Relaxed structures from a DFT study of interstitial O near the interface of amorphous HfO2 on amorphous Al2O3

They can include metastable forms and reference structures, such as a clean host or a free molecule. Learned potentials proposed many of the starting structures, and made any amorphous part.

A periodic cell (Al104Hf80O317), relaxed in HSE06:
501
Lattice="11 11 0 -11 11 0 0 0 23.3476" pbc="T T T"
Al 3.312 7.169 0
Al 3.319 18.169 0.017
O 0.761 4.527 0.143
Hf 0.053 6.563 0.219
O 0.761 15.522 0.159
Hf 1.188 9.511 0.35
Hf 0.049 17.56 0.261
Hf 1.2 20.521 0.328
Hf -6.302 13.285 0.427
Hf 4.7 13.309 0.437
O -1.324 3.084 0.509
O 3.762 5.463 0.514
O -8.586 11.19 0.512
O 2.404 11.181 0.532
O -1.323 14.069 0.513
O 3.77 16.46 0.525
O -3.855 7.255 0.619
O 7.143 7.266 0.607
Hf -2.828 12.834 0.792
Hf 8.169 12.854 0.792
Hf 4.527 9.995 0.949
Hf -6.475 9.996 0.973
O 1.75 7.608 1.143
O -0.918 8.245 1.142
Hf -2.917 8.939 1.071
Hf 8.067 8.95 1.069
O 1.746 18.629 1.165
O -0.954 19.227 1.157
O -6.572 7.824 1.333
O 4.427 7.83 1.312
O -2.402 10.976 1.464
O 8.596 10.999 1.467
O -3.53 4.97 1.574
O -3.538 15.986 1.594
O 1.001 1.958 1.673
O 1.004 12.949 1.693
Hf 5.348 5.808 1.85
O -4.672 9.818 1.788
O 6.325 9.836 1.783
Hf -5.651 5.822 1.864
O -5.943 14.745 1.945
O -0.807 5.664 2.009
O -6.599 12.131 1.991
O 4.399 12.163 2
O 5.062 14.763 1.967
O -0.827 16.625 2.011
Hf 0.085 3.787 2.146
Hf 0.077 14.78 2.163
O 0.853 20.913 2.324
O 0.898 9.833 2.364
O -7.598 9.927 2.622
O 3.446 9.941 2.616
O -3.936 12.747 2.606
O 7.049 12.768 2.601
Hf -8.652 11.734 2.745
Hf 2.364 11.724 2.754
Hf 2.91 8.005 3.039
O 1.64 4.406 3.062
O 1.626 15.434 3.084
Hf 2.884 18.991 3.065
Hf -0.357 19.42 3.149
Hf -0.32 8.286 3.151
O -2.547 9.008 3.153
O 8.45 9.056 3.156
Hf -2.562 5.263 3.301
O 3.908 6.282 3.307
Hf -2.566 16.271 3.336
O 3.889 17.268 3.315
Hf -3.593 10.878 3.354
Hf 7.409 10.909 3.356
O -1.441 3.503 3.54
O -4.385 6.452 3.503
O -1.457 14.486 3.535
O -4.404 17.467 3.491
O 1.219 7.157 3.684
Hf -5.7 13.638 3.662
Hf 5.3 13.63 3.666
O 1.141 18.259 3.707
O -7.508 12.828 4.129
O 3.493 12.83 4.14
O -1.574 6.939 4.205
O -1.574 17.988 4.168
O -3.912 14.955 4.327
O -3.883 3.986 4.351
O -9.734 11.88 4.443
O -2.019 11.549 4.472
O 8.971 11.601 4.488
O 1.284 11.838 4.453
Hf 2.596 5.188 4.607
O -6.488 15.24 4.591
O 4.545 15.232 4.625
Hf 2.645 16.128 4.63
Hf -3.527 7.923 4.737
Hf 7.478 7.941 4.726
O -4.626 9.738 4.711
O 6.373 9.764 4.705
O -7.762 8.53 4.936
O 3.249 8.555 4.912
O -0.214 9.125 4.971
Hf -2.602 13.496 5.041
O -0.249 20.203 4.99
O -4.535 12.554 5.147
Hf 8.398 13.539 5.083
O 6.469 12.59 5.168
Hf -0.221 11.082 5.478
Hf 10.772 11.147 5.494
O 1.913 3.538 5.588
O 1.919 14.5 5.588
Hf -5.276 16.563 5.603
Hf -5.255 5.552 5.676
O -3.233 17.033 5.708
O -3.246 6.069 5.819
O -5.235 7.582 5.857
O 5.784 7.593 5.858
Hf -6.347 9.283 6.008
Hf 4.661 9.288 5.999
O 1.355 17.05 6.041
O 1.314 6.07 6.057
Hf -0.511 7.198 6.146
O -6.818 11.262 6.075
O 4.191 11.272 6.089
Hf -8.358 12.645 6.091
Hf 2.63 12.611 6.102
O -0.916 16.088 6.118
Hf -0.441 18.183 6.057
O -0.718 2.11 6.218
O -0.948 5.125 6.218
O -2.406 8.615 6.221
O 8.57 8.612 6.226
O -0.706 13.054 6.173
O 3.815 5.895 6.423
O 3.83 16.866 6.471
O -9.587 11.041 6.83
O 1.414 11.01 6.833
O -2.886 3.203 6.946
O -2.869 14.168 6.897
Hf 0.65 4.144 7.037
O -6.64 13.81 6.978
O 4.361 13.829 7.015
Hf 0.651 15.128 7.023
Hf -5.336 12.229 7.175
Hf 5.661 12.252 7.198
O 0.905 8.2 7.347
O 0.931 19.212 7.303
O -1.089 10.612 7.407
O 9.904 10.641 7.408
O -3.256 11.809 7.5
O 7.74 11.841 7.541
O -4.704 16.005 7.477
Hf -2.556 16.109 7.456
O -4.714 5.027 7.571
Hf -2.575 5.131 7.559
Hf 2.569 6.96 7.647
Hf -3.065 9.827 7.596
Hf 7.939 9.847 7.584
O -5.105 10.111 7.663
O 5.897 10.127 7.669
Hf 2.566 17.956 7.653
O 1.604 2.436 7.837
O -7.295 8.7 7.826
O 3.718 8.7 7.81
O 1.615 13.421 7.845
O -1.389 17.92 7.83
O -1.459 6.973 7.937
Hf -1.573 1.829 8.121
Hf -1.558 12.788 8.075
O 1.544 5.334 8.407
Hf 0.644 9.94 8.379
O -0.916 14.794 8.409
O 1.501 16.345 8.405
Hf 0.639 20.943 8.351
O -0.918 3.83 8.475
O -7.136 11.798 8.649
Hf -6.085 15.024 8.589
Hf 4.891 15.026 8.639
O 3.893 11.801 8.67
O -4.985 13.35 8.908
O 6.01 13.358 8.941
O 4.162 5.881 9.263
O 4.108 16.883 9.304
O -0.03 0.817 9.383
O 8.411 9.22 9.36
O -2.595 9.27 9.402
Hf -6.737 9.944 9.405
Hf 4.323 9.935 9.387
O 0 11.798 9.382
O -2.601 16.47 9.512
O -2.601 5.479 9.636
Hf -8.785 12.663 9.608
Hf 2.228 12.657 9.625
O 3.236 3.495 9.669
O 2.154 10.35 9.723
O -8.889 10.355 9.725
O 3.206 14.511 9.716
Hf -1.556 18.313 9.841
O 2.329 7.306 9.927
Hf -1.581 7.361 9.944
O 2.269 18.317 9.928
O 0.009 19.666 9.901
O 5.831 8.45 9.974
O -5.251 8.47 10.012
O 0.021 8.681 9.951
O -2.113 13.167 9.99
O -2.111 2.23 10.055
Hf 2.259 5.211 10.28
Hf 2.181 16.221 10.29
O 5.886 10.943 10.411
O -5.152 10.968 10.374
O 0.844 3.754 10.546
Hf -1.411 15.036 10.513
Hf -1.361 4.083 10.581
O 0.797 14.764 10.554
Hf 4.558 7.143 10.822
Hf -6.544 7.168 10.845
O -5.346 14.982 10.768
O 5.706 14.977 10.811
Hf -5.414 12.91 10.865
Hf 5.609 12.885 10.887
O -0.369 6.049 10.967
O -0.458 17.024 10.988
Hf -3.79 9.635 11.053
Hf 7.264 9.576 11.054
O -7.396 8.996 11.234
O 3.702 8.986 11.203
O -7.289 12.479 11.242
Hf -0.803 0.87 11.318
Hf 1.598 8.953 11.339
Hf -0.807 11.835 11.314
O 3.725 12.491 11.258
Hf 1.502 19.9 11.348
O -2.772 7.85 11.502
O -2.591 18.853 11.484
O 1.29 1.427 11.585
O 1.297 12.435 11.59
O 8.261 11.247 11.75
O -2.758 11.269 11.774
O 3.349 5.873 11.977
O 6.172 6.496 12.004
O -2.745 15.417 12.035
Al -4.473 15.755 12.044
O 3.167 16.957 12.007
Al -4.457 4.808 12.073
O -4.983 6.503 12.054
O 0.009 10.115 12.117
O -0.821 13.692 12.118
O -0.023 21.117 12.093
O -0.791 2.742 12.166
Al 0.938 3.145 12.219
O -2.673 4.614 12.232
Al 0.881 14.162 12.229
Al 0.1 6.299 12.65
O 1.421 7.448 12.719
Al -8.252 12.177 12.729
Al 2.745 12.197 12.739
O -4.553 13.049 12.695
O 6.481 13.019 12.709
Al -0.268 17.251 12.749
O 1.077 18.446 12.811
O 0.82 4.766 13.032
Al -3.775 7.464 12.979
O 6.869 9.072 12.992
O -4.323 9.187 12.983
Al -3.49 18.309 12.96
O 0.65 15.766 13.094
O 2.144 10.432 13.222
O -8.896 10.453 13.227
Al 8.093 12.222 13.332
Al -2.904 12.292 13.345
O 2.27 2.848 13.382
O 2.237 13.895 13.373
Al 2.896 6.57 13.601
O -1.056 7.148 13.614
O 4.256 11.622 13.642
O -1.929 17.304 13.551
Al 2.661 17.596 13.623
O -6.765 11.617 13.652
O -1.189 11.709 13.684
O 9.82 11.707 13.657
O -4.413 15.57 13.838
O -4.529 4.533 13.859
O -2.372 6.754 13.943
Al 0.325 10.636 13.888
Al 0.329 21.654 13.876
O -7.55 8.189 14.024
O 3.637 8.187 13.976
Al -2.627 15.516 13.963
Al -2.777 4.37 14.067
Al -5.397 12.53 14.191
Al 5.631 12.506 14.207
O -2.441 2.685 14.316
Al -7.469 10.021 14.292
Al 3.603 10.003 14.266
O -2.381 13.781 14.287
O 4.429 5.86 14.491
O 7.005 11.406 14.537
O -4.017 11.457 14.547
O 4.272 16.83 14.512
Al 1.538 4.085 14.661
O 6.774 7.317 14.74
Al 6.839 9.641 14.677
Al -4.273 9.69 14.702
Al 1.499 15.083 14.683
O -4.472 7.416 14.774
O 0.832 1.193 14.889
Al -0.794 2.094 14.885
O 0.86 12.175 14.883
Al -0.79 13.091 14.904
O 2.005 5.832 15.033
Al 4.929 7.529 15.044
Al -6.251 7.507 15.059
Al -5.585 15.585 15.134
Al 5.275 15.562 15.14
O 1.876 16.844 15.086
O -0.198 3.821 15.246
O -0.202 9.622 15.241
O -0.19 20.624 15.215
O -5.933 9.533 15.341
O 5.191 9.491 15.331
O -0.188 14.79 15.336
O 5.196 13.743 15.415
O -5.78 13.782 15.402
O -2.83 9.187 15.598
O 8.235 9.155 15.643
O -2.6 5.064 15.764
Al -2.838 7.327 15.778
O -7.982 10.839 15.792
O 3.095 10.819 15.775
O -2.586 16.186 15.794
Al -2.791 18.282 15.903
O 2.368 3.198 15.993
Al 2.187 12.336 16.031
Al -8.853 12.359 16.046
O 2.387 14.193 15.988
O -1.028 18.059 16.213
O -1.11 7.035 16.309
Al -1.702 10.396 16.339
O -1.359 12.195 16.32
O 9.639 12.208 16.317
Al -0.784 5.163 16.415
Al 9.313 10.411 16.364
Al -0.761 16.167 16.436
Al -0.008 8.405 16.517
Al 0.034 19.444 16.509
O -6.801 7.312 16.723
O 4.311 7.332 16.688
Al 2.267 6.243 16.781
Al 2.263 17.258 16.823
O -5.146 15.877 16.879
O 5.795 15.863 16.866
Al -6.696 10.316 17.001
Al 4.341 10.297 17.014
O 1.589 7.896 17.14
Al -5.495 13.382 17.176
Al 5.496 13.374 17.191
O 1.587 18.913 17.172
Al -3.418 4.675 17.318
O 0.727 5.459 17.299
Al -3.364 15.653 17.339
O -3.684 7.11 17.414
O -5.705 11.709 17.396
O 5.315 11.7 17.41
O -3.757 13.841 17.371
O 7.229 13.849 17.374
O 0.711 16.486 17.366
O -3.651 18.154 17.489
O -0.696 9.673 17.637
O -3.01 10.979 17.587
O 8.006 10.983 17.604
Al -2.488 12.646 17.559
Al 8.506 12.66 17.555
O -0.656 20.697 17.637
O 2.472 12.542 17.74
Al 2.526 3.397 17.78
Al -5.417 7.598 17.781
Al 5.609 7.615 17.824
O -8.526 12.561 17.75
Al 2.511 14.379 17.784
O -1.405 4.379 17.936
O 3.187 5.174 17.883
O -1.429 15.368 17.936
O 3.162 16.151 17.908
O -5.51 9.313 17.994
O 5.502 9.324 18.044
O -8.069 10.075 18.206
O 2.936 10.062 18.19
Al 4.895 4.977 18.444
O -6.598 14.168 18.412
O 4.389 14.153 18.422
Al 4.871 15.969 18.453
Al 2.097 8.644 18.667
Al -4.185 10.272 18.65
Al 6.835 10.282 18.679
Al 2.095 19.659 18.693
O 1.166 3.547 18.951
Al 0.147 5.039 18.997
O 1.148 14.527 18.958
Al 0.149 16.038 19.041
O -1.871 2.055 19.124
O -3.395 5.127 19.05
O -1.868 13.042 19.131
O -3.385 16.126 19.077
O -5.699 6.574 19.155
O 5.308 6.571 19.175
Al -3.005 6.982 19.218
Al -0.322 10.367 19.223
Al -8.324 11.516 19.249
Al 2.674 11.501 19.241
Al -0.313 21.382 19.238
Al -2.998 17.98 19.271
O -3.382 8.869 19.444
O -1.29 6.881 19.492
O 7.63 8.883 19.488
O -1.281 17.886 19.517
Al -2.187 3.845 19.569
O -10.151 11.641 19.557
O 0.846 11.622 19.552
Al -2.188 14.83 19.586
O 0.666 8.98 19.659
O 0.663 19.992 19.689
O 1.111 6.254 19.929
O 3.049 7.926 19.935
O 1.107 17.251 19.976
O 3.042 18.926 19.952
O -4.305 11.425 20.08
O 6.698 11.438 20.097
Al 0.997 2.314 20.199
Al 0.991 13.291 20.205
O -8.251 12.999 20.286
O 2.743 12.986 20.283
O -5.647 15.437 20.272
O 5.338 15.444 20.262
Al -0.009 7.547 20.434
O -1.56 10.771 20.384
O 9.442 10.793 20.387
Al -7.025 14.218 20.387
Al 3.961 14.216 20.388
O -0.74 4.224 20.539
O 3.782 10.649 20.522
O -7.224 10.651 20.532
Al -2.743 12.268 20.518
Al 8.26 12.289 20.519
Al -0.003 18.555 20.466
O -0.745 15.222 20.552
Al 2.683 6.317 20.759
O -3.175 14.028 20.848
O 7.824 14.047 20.838
Al 2.685 17.318 20.786
Al -5.274 6.105 20.959
Al 5.725 6.097 20.977
O -3.743 7.003 20.956
O -3.748 18.008 20.987
O 2.983 4.545 21.109
Al -7.02 8.896 21.134
Al 3.975 8.898 21.13
O 2.975 15.54 21.125
Al -3.75 8.74 21.162
Al 7.238 8.747 21.194
Al -5.719 11.308 21.245
Al 5.274 11.324 21.248
O -5.936 13.251 21.422
O 5.059 13.261 21.418
O -5.336 9.383 21.514
O 5.653 9.392 21.55
Al -4.615 14.497 21.636
Al 6.379 14.505 21.625
O -6.676 6.975 21.707
O 4.323 6.979 21.703
O 0.488 2.429 21.912
O 0.488 13.419 21.919
O 0.052 8.073 22.143
Al -1.463 10.625 22.127
Al 9.537 10.648 22.13
O 0.068 19.083 22.176
Al -0.622 3.88 22.347
O -2.524 12.011 22.298
O 8.48 12.036 22.3
O -4.592 5.116 22.38
O 1.941 6.358 22.407
O -2.623 9.31 22.415
O 8.379 9.333 22.425
Al -0.619 14.878 22.361
O -4.588 16.108 22.398
O 1.946 17.359 22.438
O -1.556 5.538 22.72
O -1.55 16.54 22.731
O -7.865 8.98 22.782
O 3.117 8.982 22.771
Al 2.513 4.582 22.884
O 0.064 10.945 22.891
O -10.927 10.956 22.876
Al 2.511 15.582 22.9
O -5.824 11.394 23.023
O 5.163 11.42 23.025
O -8.163 13.824 23.225
O 2.832 13.822 23.238
Al 1.36 1.585 23.281
Al -3.222 5.729 23.322
Al 1.357 12.581 23.298
O -4.375 13.732 23.294
O 6.622 13.747 23.286
Al -3.216 16.731 23.338

A periodic cell (Al104Hf80O317, charge -1, net moment 1 μB), relaxed in HSE06:
501
Lattice="11 11 0 -11 11 0 0 0 23.3476" pbc="T T T"
Al 3.302 18.173 0.022
O 0.759 4.529 0.147
Hf 0.046 6.561 0.233
O 0.758 15.521 0.156
Hf 1.185 9.509 0.335
Hf 0.044 17.559 0.252
Hf 1.186 20.524 0.337
Hf -6.302 13.301 0.43
Hf 4.702 13.303 0.432
O -1.324 3.081 0.512
O 3.762 5.465 0.507
O -8.596 11.193 0.518
O 2.405 11.181 0.521
O -1.325 14.067 0.509
O 3.754 16.464 0.531
O -3.86 7.265 0.609
O 7.137 7.264 0.609
Hf -2.831 12.833 0.786
Hf 8.172 12.847 0.795
Hf -6.481 10.003 0.97
Hf 4.521 9.994 0.95
O 1.746 7.609 1.145
Hf -2.923 8.947 1.079
Hf 8.063 8.949 1.071
O -0.938 8.234 1.152
O 1.738 18.625 1.162
O -0.955 19.229 1.155
O -6.581 7.83 1.332
O 4.422 7.828 1.31
O -2.407 10.981 1.47
O 8.594 10.99 1.467
O -3.533 4.981 1.587
O -3.54 15.984 1.587
O 1.001 1.962 1.678
O 1.005 12.952 1.686
Hf 5.345 5.817 1.85
O -4.68 9.827 1.79
O 6.319 9.831 1.787
Hf -5.655 5.819 1.861
O -0.816 5.653 2.009
O -6.606 12.144 1.991
O 4.395 12.154 1.994
O -5.944 14.754 1.951
O 5.059 14.759 1.962
O -0.829 16.629 2.007
Hf 0.078 3.789 2.152
Hf 0.076 14.78 2.158
O 0.882 9.85 2.349
O 0.851 20.901 2.333
O -7.597 9.933 2.622
O 3.431 9.936 2.614
O -3.948 12.752 2.596
O 7.046 12.759 2.599
Hf -8.652 11.737 2.749
Hf 2.359 11.724 2.749
Hf 2.899 7.999 3.043
O 1.631 4.416 3.072
O 1.622 15.43 3.084
Hf 2.886 18.994 3.063
Hf -0.335 8.323 3.155
O -2.556 9.023 3.161
O 8.443 9.045 3.157
Hf -0.358 19.396 3.151
Hf -2.569 5.265 3.322
O 3.897 6.276 3.304
Hf -2.571 16.268 3.327
O 3.886 17.269 3.313
Hf -3.604 10.889 3.364
Hf 7.4 10.901 3.364
O -1.451 3.496 3.538
O -4.397 6.458 3.501
O -1.458 14.487 3.533
O -4.404 17.463 3.49
O 1.195 7.186 3.69
Hf -5.7 13.636 3.662
Hf 5.302 13.631 3.667
O 1.15 18.244 3.703
O -7.507 12.829 4.133
O 3.495 12.825 4.136
O -1.58 6.953 4.194
O -1.579 17.975 4.173
O -3.896 3.97 4.345
O -3.91 14.956 4.329
O 1.278 11.845 4.446
O -9.73 11.867 4.447
O -2.022 11.559 4.471
O 8.973 11.582 4.484
Hf 2.606 5.17 4.619
O -6.483 15.236 4.601
O 4.536 15.232 4.62
Hf 2.634 16.138 4.63
Hf -3.529 7.925 4.741
Hf 7.472 7.933 4.731
O -4.635 9.737 4.712
O 6.366 9.751 4.707
O -7.757 8.531 4.933
O 3.25 8.548 4.914
O -0.232 9.145 4.979
Hf -2.601 13.501 5.047
O -0.246 20.184 4.989
O -4.533 12.549 5.139
Hf 8.4 13.523 5.076
O 6.469 12.569 5.156
Hf -0.221 11.096 5.485
Hf 10.774 11.131 5.498
O 1.915 3.525 5.588
O 1.92 14.504 5.587
Hf -5.276 16.554 5.629
Hf -5.262 5.547 5.672
O -3.24 17.034 5.729
O -3.244 6.05 5.783
O -5.231 7.577 5.867
O 5.778 7.584 5.862
Hf -6.345 9.278 6.016
Hf 4.657 9.28 6.01
O 1.348 17.053 6.045
O 1.325 6.061 6.059
Hf -0.491 7.19 6.13
O -6.814 11.257 6.078
O 4.19 11.262 6.09
Hf -8.358 12.635 6.097
Hf 2.636 12.614 6.1
O -0.921 16.091 6.132
Hf -0.45 18.184 6.073
O -0.712 2.092 6.201
O -0.937 5.106 6.175
O -2.421 8.602 6.238
O 8.569 8.611 6.225
O -0.712 13.064 6.174
O 3.818 5.881 6.441
O 3.825 16.864 6.473
O -9.581 11.029 6.831
O 1.415 11.013 6.828
O -2.882 3.19 6.931
O -2.877 14.169 6.902
Hf 0.649 4.136 7.04
O -6.642 13.803 6.99
O 4.359 13.812 7.008
Hf 0.652 15.126 7.026
Hf -5.338 12.223 7.185
Hf 5.662 12.241 7.201
O 0.924 8.207 7.326
O 0.928 19.209 7.312
O -1.09 10.616 7.409
O 9.911 10.629 7.411
Hf -2.558 5.124 7.53
O -3.26 11.807 7.506
O 7.743 11.832 7.529
O -4.71 15.998 7.501
Hf -2.558 16.109 7.471
O -4.712 5.012 7.554
Hf -3.06 9.821 7.615
Hf 7.941 9.842 7.59
Hf 2.56 6.952 7.66
O -5.104 10.104 7.671
O 5.9 10.118 7.672
Hf 2.562 17.956 7.664
O 1.614 2.427 7.838
O -7.29 8.692 7.831
O 3.72 8.689 7.822
O 1.606 13.414 7.835
O -1.397 17.929 7.843
O -1.406 6.944 7.912
Hf -1.564 1.821 8.117
Hf -1.563 12.787 8.08
O 1.543 5.32 8.41
Hf 0.65 9.933 8.378
O -0.918 14.794 8.412
O 1.506 16.337 8.406
Hf 0.648 20.943 8.367
O -0.921 3.822 8.45
Hf -6.101 15.022 8.611
Hf 4.886 15.024 8.64
O -7.12 11.778 8.656
O 3.897 11.79 8.674
O -4.988 13.347 8.914
O 6.015 13.355 8.939
O 4.159 5.889 9.281
O 4.123 16.886 9.314
O 0.003 0.81 9.374
O 8.412 9.234 9.372
O -2.595 9.258 9.411
Hf -6.715 9.92 9.42
Hf 4.306 9.92 9.405
O -0.001 11.799 9.376
O -2.6 16.477 9.521
O -2.596 5.491 9.578
Hf -8.768 12.648 9.61
Hf 2.222 12.643 9.618
O 3.215 3.499 9.69
O -8.867 10.337 9.739
O 2.148 10.342 9.723
O 3.183 14.505 9.681
O 2.261 7.29 9.906
O 0.019 8.67 9.928
Hf -1.556 18.324 9.857
O 2.253 18.306 9.928
O 0.01 19.673 9.915
O -2.084 2.194 10.033
Hf -1.551 7.32 9.961
O -5.221 8.451 10.016
O 5.831 8.459 9.994
O -2.121 13.17 9.987
Hf 2.235 5.228 10.307
Hf 2.196 16.227 10.294
O -5.143 10.943 10.402
O 5.867 10.936 10.425
Hf -1.402 15.041 10.514
O 0.807 3.827 10.573
Hf -1.392 4.1 10.593
O 0.796 14.785 10.563
Hf 4.587 7.13 10.838
O -5.35 14.979 10.771
O 5.592 14.971 10.795
Hf -6.476 7.138 10.876
Hf -5.396 12.89 10.865
Hf 5.591 12.88 10.882
O -0.462 17.036 11
Hf -3.77 9.599 11.088
Hf 7.273 9.605 11.07
O -0.541 6.073 11.191
O 3.666 8.941 11.201
O -7.367 8.959 11.238
O -7.27 12.468 11.242
Hf -0.799 0.883 11.312
Hf 1.551 8.868 11.349
Hf -0.808 11.827 11.307
O 3.708 12.488 11.252
Hf 1.521 19.897 11.358
O -2.676 7.883 11.516
O -2.59 18.872 11.496
O 1.303 1.456 11.567
O 1.285 12.435 11.583
O -2.762 11.269 11.773
O 8.252 11.281 11.764
O 3.312 5.921 11.979
O -4.888 6.478 12.034
O 6.188 6.487 11.998
O -2.732 15.422 12.034
Al -4.46 15.742 12.044
O 3.202 16.942 12.017
O -2.8 4.368 12.053
Al -4.514 4.734 12.063
O -0.006 10.098 12.104
O -0.829 13.692 12.101
O -0.012 21.129 12.098
O -0.788 2.729 12.155
Al 0.923 3.185 12.234
Al 0.873 14.161 12.228
Al -8.248 12.188 12.724
Al 2.734 12.189 12.734
O -4.541 13.072 12.69
O 6.453 13.055 12.701
O 1.255 7.424 12.75
Al -0.248 17.255 12.758
O 1.109 18.439 12.818
Al -0.197 6.295 13.046
Al -3.556 7.31 13.004
O -4.216 9.082 13.015
O 6.857 9.08 12.994
Al -3.487 18.315 12.967
O 0.762 4.763 13.1
O 0.645 15.759 13.103
O -8.877 10.447 13.213
O 2.128 10.45 13.235
Al -2.889 12.315 13.328
Al 8.109 12.325 13.333
O 2.282 2.858 13.367
O 2.22 13.878 13.377
O -2.071 6.309 13.547
Al 2.815 6.589 13.586
O 4.252 11.625 13.637
O -1.914 17.311 13.553
Al 2.718 17.594 13.633
O -6.75 11.616 13.653
O -1.171 11.728 13.656
O 9.817 11.736 13.668
O -4.393 15.579 13.835
O -4.481 4.557 13.852
Al 0.321 10.634 13.875
Al -10.672 10.671 13.873
Al -2.688 4.54 13.979
O -7.49 8.183 14.011
O 3.578 8.196 13.982
Al -2.61 15.526 13.961
Al -5.387 12.544 14.183
Al 5.621 12.527 14.197
O -2.396 2.8 14.296
Al -7.443 10.008 14.278
Al 3.587 10.01 14.266
O -2.367 13.791 14.281
O 4.454 5.885 14.431
O -4.003 11.468 14.517
O 7.016 11.455 14.526
O 4.331 16.846 14.524
Al 1.54 4.053 14.675
O 6.781 7.306 14.731
Al -4.229 9.71 14.673
Al 6.841 9.689 14.663
Al 1.504 15.077 14.684
O -4.333 7.309 14.778
O 0.852 1.184 14.882
Al -0.786 2.128 14.898
O 0.026 6.566 14.929
O 0.843 12.152 14.918
Al -0.789 13.088 14.911
Al 4.918 7.537 15.01
O 2.12 5.761 15.059
Al -6.161 7.517 15.055
Al -5.586 15.613 15.11
Al 5.355 15.584 15.147
O 1.916 16.833 15.076
O -0.26 9.569 15.162
O -0.187 20.624 15.204
O -0.153 3.779 15.326
O -5.874 9.491 15.33
O 5.19 9.491 15.301
O -0.181 14.787 15.345
O -5.77 13.808 15.372
O 5.208 13.761 15.412
O -2.855 9.192 15.639
O 8.229 9.169 15.626
O -2.597 5.198 15.776
O -7.963 10.808 15.783
O 3.1 10.825 15.78
O -2.572 16.185 15.794
Al -2.79 18.294 15.891
O 2.415 3.168 15.987
Al -2.952 7.359 15.992
Al -8.835 12.339 16.042
Al 2.181 12.331 16.043
O 2.384 14.177 15.986
O -1.025 18.067 16.21
Al -0.73 5.323 16.305
Al 9.323 10.412 16.346
O -1.396 12.181 16.298
O 9.647 12.201 16.305
Al 0.003 8.319 16.406
Al -1.679 10.372 16.351
Al -0.751 16.174 16.436
Al 0.042 19.448 16.501
O -1.326 7.178 16.646
O -6.807 7.335 16.71
O 4.312 7.316 16.664
Al 2.301 6.26 16.794
Al 2.293 17.264 16.811
O -5.149 15.875 16.869
O 5.849 15.851 16.879
Al -6.699 10.331 17.014
Al 4.336 10.308 17.019
O 1.613 7.914 17.108
Al -5.494 13.406 17.142
Al 5.52 13.378 17.179
O 1.592 18.915 17.171
Al -3.329 4.634 17.31
O 0.734 5.524 17.308
O -5.7 11.731 17.31
Al -3.365 15.655 17.326
O 5.337 11.698 17.406
O -3.752 13.844 17.352
O 7.259 13.832 17.356
O 0.733 16.493 17.351
O -3.83 7.198 17.537
O -3.649 18.159 17.476
O -0.588 9.717 17.586
O -2.993 10.954 17.626
O 8.023 10.979 17.606
Al -2.505 12.628 17.555
Al 8.532 12.652 17.554
O -0.647 20.702 17.627
O 2.493 12.543 17.748
Al 2.539 3.383 17.77
Al 5.608 7.613 17.801
O -8.524 12.545 17.75
Al 2.533 14.379 17.775
O -1.4 4.41 17.912
O 3.193 5.168 17.898
Al -5.532 7.637 17.878
O -1.404 15.387 17.944
O 3.194 16.136 17.873
O 5.501 9.322 18.021
O -5.556 9.357 18.075
O -8.088 10.086 18.212
O 2.939 10.067 18.198
Al 4.902 4.975 18.441
O 4.415 14.145 18.426
O -6.589 14.162 18.405
Al 4.907 15.951 18.446
Al 2.069 8.655 18.651
Al -4.167 10.257 18.692
Al 6.826 10.293 18.663
Al 2.077 19.67 18.695
O 1.166 3.549 18.92
Al 0.146 5.041 18.956
O -3.397 5.133 19.037
O 1.171 14.532 18.952
Al 0.166 16.034 19.023
O -1.864 2.062 19.126
O -1.879 13.055 19.117
O -3.385 16.125 19.062
O -5.803 6.555 19.205
O 5.315 6.577 19.161
Al -3.029 6.991 19.248
Al -0.312 10.374 19.198
Al 2.677 11.504 19.249
Al -0.325 21.391 19.232
Al -8.346 11.525 19.26
Al -3.007 17.987 19.26
O -3.375 8.887 19.505
O 7.615 8.888 19.477
O -1.293 17.901 19.518
Al -2.172 3.862 19.564
O -1.337 6.892 19.595
O 0.854 11.631 19.556
O -10.17 11.656 19.562
Al -2.18 14.84 19.579
O 0.657 8.984 19.672
O 0.649 20.002 19.69
O 1.089 6.255 19.931
O 3.034 7.928 19.919
O 1.11 17.261 19.959
O 3.028 18.952 19.962
O -4.313 11.444 20.086
O 6.696 11.444 20.091
Al 0.974 2.342 20.193
Al 1.002 13.299 20.203
O -8.269 13.016 20.283
O 2.752 12.992 20.29
O -5.65 15.442 20.263
O 5.365 15.424 20.276
O -1.549 10.79 20.37
O 9.43 10.792 20.383
Al -7.033 14.224 20.38
Al 3.975 14.215 20.39
O -0.715 4.199 20.534
Al -0.016 7.556 20.455
O -7.236 10.669 20.543
O 3.78 10.652 20.525
Al -2.74 12.278 20.513
Al 8.259 12.297 20.516
O -0.732 15.223 20.546
Al -0.01 18.558 20.461
Al 2.665 6.321 20.746
O 7.84 14.06 20.844
Al 2.686 17.329 20.781
O -3.165 14.041 20.85
Al -5.313 6.091 20.986
Al 5.718 6.104 20.968
O -3.797 6.998 20.967
O -3.753 18.009 20.98
O 2.977 4.551 21.104
Al -7.038 8.917 21.148
Al 3.967 8.895 21.117
O 2.992 15.551 21.119
Al -3.771 8.729 21.204
Al 7.233 8.749 21.184
Al -5.726 11.325 21.25
Al 5.278 11.318 21.249
O -5.942 13.263 21.42
O 5.065 13.255 21.429
O -5.353 9.396 21.54
O 5.648 9.39 21.539
Al -4.615 14.503 21.629
Al 6.389 14.503 21.632
O -6.697 6.987 21.726
O 4.314 6.984 21.69
O 0.489 2.427 21.92
O 0.491 13.423 21.916
Al -1.46 10.627 22.111
Al 9.527 10.643 22.125
O 0.068 8.093 22.169
O 0.057 19.079 22.172
Al -0.623 3.878 22.348
O -2.526 12.011 22.293
O 8.474 12.034 22.298
O -4.612 5.111 22.41
O 1.935 6.36 22.405
O -2.62 9.315 22.424
O 8.369 9.329 22.423
Al -0.621 14.876 22.356
O -4.596 16.114 22.39
O 1.934 17.357 22.43
O -1.561 5.537 22.72
O -1.557 16.537 22.726
O -7.883 8.989 22.79
O 3.115 8.981 22.766
Al 2.508 4.588 22.879
O -10.941 10.95 22.878
O 0.061 10.952 22.888
Al 2.509 15.583 22.895
O -5.831 11.411 23.028
O 5.171 11.412 23.027
O -8.164 13.83 23.226
O 2.835 13.824 23.232
Al 1.364 1.594 23.286
Al -3.227 5.73 23.331
Al 3.308 7.17 23.342
Al 1.358 12.58 23.292
O -4.376 13.739 23.287
O 6.628 13.742 23.292
Al -3.223 16.73 23.332
